DFT results

- rearranged form of bare monoclinic HfO2(001), then modified (added HCl: 5.7 per nm²), recoil ejection of HfCl2 from the surface, HfCl2 with its shared ligands kicked outward normal to the surface, its Hf bonded to 5 surface O atoms and its Cl atoms making 1 bonds to surface Hf, Hf 2.20 Å under the uppermost atom, 1.06 nm², 0 K: HSE06 on r2SCAN geometries (remark: not checked against measurements; may be of another electronic state than r2SCAN's) energy required to fully detach neutral HfCl2 without re-optimisation of either fragment 17.42 eV